Within r2SCAN-L, W6Ni7 [R-3m, no. 166] (+0.5% isotropic strain within the (0001) plane) is found to have a density of states within about 0.4 eV of the Fermi energy of 1.085 states/eV per atom.
Co6PtGe4 [P3m1, no. 156] (+3% biaxial (0001) strain at constant perpendicular cell length) was studied in r2SCAN, where its density of states within about 0.4 eV of the Fermi energy equals 0.698 states/eV per atom, its degree of spin polarisation around EF equals -43.65 % and its maximum site-projected spin moment equals 2.002 μ_B.
Within r2SCAN+rVV10, Mg4Rh8Al3Si [Pm-3m, no. 221] is found to have an E_form of -0.88 eV per atom.
Within PBEsol, Ca2ZnWO6 [I4/m, no. 87] (keeping the Sr2ZnWO6 lattice) (remark: doubtful) is found to have an electron effective mass of 2.20 mₑ.
Within PBEsol, PtRuNiSi3 [Pm] is found to have an E_form of -0.60 eV per atom.
LaFeAl4 [Pmma, no. 51] was studied in PET-OMat-S (machine-learned potential), where its K0 equals 84 GPa.
Within r2SCAN, Gd4BiSbO4 [P4/mmm] is found to have a K0 of 74 GPa.
Rb2K2Cd2SnSi [Amm2] was studied in SCAN0, where its calculated Eg (direct) equals 1.392 eV.
ScPd6Si2 [P-62m, no. 189] was studied in PBEsol, where its wavenumber of the lowest-lying optical phonon at the Brillouin zone centre (negative if imaginary) equals 34.46 1/cm.
Within OFR2, VAu [P4/mmm, no. 123] (uniaxial strain ∥ [001]: +1.5%) is found to have a volume of 15.0 Å^3/atom.
PbCa3S4 [Cmmm, no. 65] was studied in PET-OMat-S (machine-learned potential), where its G_VRH equals 35.24 GPa, its isotropic Young's modulus in the Voigt–Reuss–Hill (VRH) scheme equals 87.02 GPa, its ν_VRH equals 0.235, its longitudinal wave velocity of the polycrystalline aggregate equals 5.123 km/s, its isotropic aggregate VS equals 3.016 km/s and its Debye temperature from elastic constants equals 343.0 K.
epsilon1-tricopper germanide [Pmmn, no. 59] was studied in MS-PBEl, where its density of states within about 0.2 eV of the Fermi energy equals 0.270 states/eV per atom.